Calculated properties

c-BN, C-Be pair (C_B–Be_B), in the q = 0 charge state by DFT (r2SCAN) (remark: such values missed their lab check) => N 1s binding energy shift relative to defect-free bulk in the initial-state approximation (single atom 0.9 Å from the defect centre) 0.24 eV, N 1s core-electron binding energy shift ΔCEBE referenced to defect-free bulk (initial-state model, mean of 2 atoms at a distance of 2.0 Å from the defect centre) 1.27 eV, N 1s core-electron binding energy shift ΔCEBE referenced to defect-free bulk (initial-state model, mean of 2 atoms at a distance of 2.1 Å from the defect centre) -1.17 eV, N 1s binding energy shift relative to defect-free bulk in the initial-state approximation (single atom 2.7 Å from the defect centre) 1.30 eV, N 1s binding energy shift relative to defect-free bulk in the initial-state approximation (single atom 2.8 Å from the defect centre) -1.24 eV
w-AlN, Zr-Zr pair (Zr_Al–Zr_Al), in the q = -2 charge state by DFT (r2SCAN) (remark: such values missed their lab check) => N 1s binding energy shift relative to defect-free bulk in the initial-state approximation (single atom 1.7 Å from the defect centre) -1.94 eV, N 1s binding energy shift relative to defect-free bulk in the initial-state approximation (single atom 2.0 Å from the defect centre) -1.09 eV, N 1s core-electron binding energy shift ΔCEBE referenced to defect-free bulk (initial-state model, mean of 2 atoms at a distance of 2.9 Å from the defect centre) -1.52 eV, N 1s core-electron binding energy shift ΔCEBE referenced to defect-free bulk (initial-state model, mean of 2 atoms at a distance of 3.0 Å from the defect centre) -1.28 eV, N 1s binding energy shift relative to defect-free bulk in the initial-state approximation (single atom 3.7 Å from the defect centre) -1.28 eV, N 1s binding energy shift relative to defect-free bulk in the initial-state approximation (single atom 3.9 Å from the defect centre) -0.04 eV